Formula; Symmetry; Functional; Remark; E_mix (ref. Ge3Si7C2 and Sn3Si7C2, both Cm) [meV/atom]
ordered Sn0.5GeSi3.5C; Cm; PET-OMat-S (machine-learned potential); doubtful: the cell and its end members may not have kept one structure; 12.48